Compound & Symmetry & Case & Theory & Remark & Result \\
\hline
SrCo(TeO3)2 & P21/c & - & r2SCAN+U & the magnetic order is undecided & maximum magnetic moment on an individual atom 2.64 μ_B; magnetization 0.24 T; FM stabilisation energy against the most favourable competing order 0.0 meV per magnetic atom \\
Ga2BeSe4 & #82 & - & DFT (PBE) & - & crystallographic density Dx 4.79 g cm⁻³; E_compound − E_competing phases -4 meV atom⁻¹; atomisation energy per atom 3.43 eV per atom \\
AlLuO3 & #161 & - & DFT (r2SCAN) & - & r2SCAN electronic dielectric constant 3.87 \\
Mn2OS & Pmc21 & - & DFT (PBE) & - & calculated energy band gap 0.9 eV \\
VSrF6 & #225 & element: K & derived from the filling of voids (a learned potential's choice of filling) & - & interstitial potassium storage capacity 92 mAh/g \\
Ag2TiCl6 & R-3 & - & r2SCAN+rVV10 & - & net magnetization 0.0 μ_B/atom \\
Ruddlesden-Popper Sr2HfO4 & I4/mmm & - & DFT (r2SCAN) & - & r2SCAN electronic dielectric constant 3.80 \\
LiGdScAl & F-43m & - & DFT (r2SCAN) & - & volume 22 Å^3/atom \\